Calculated properties

Calculations on a neutral vacant selenium site (VSe) in Mn$_{2}$SSe (R$\bar{3}$m) (28 atoms per supercell) with LDA yield a net spin moment of the cell of 0.007 μB and a largest spin moment on one atom of 4.313 μB.